r²SCAN gives Fe3Pt8 [C2/m, #12] an average distance from the Pt site to its 12 nearest neighbors of 2.748 Å.
GGA-PBEsol gives Pt6Mn5Fe [C2/m] (remark: doubtful) an average distance from the Pt site to its 12 nearest neighbors of 2.711 Å.
GGA-PBEsol predicts that MnFePt3Ni3 [C2/m, #12] has an average distance from the Pt site to its 12 nearest neighbors of 2.621 Å.
GGA-PBEsol predicts that FePtNi4 [C2/m, #12] has an average distance from the Pt site to its 12 nearest neighbors of 2.543 Å.
r²SCAN gives Fe2Pt6CuAg [Cm, #8] an average distance from the Pt site to its 12 nearest neighbors of 2.764 Å.
r²SCAN predicts that Co2Pt2CuRu2 [Pm] has an average distance from the Pt site to its 12 nearest neighbors of 2.742 Å.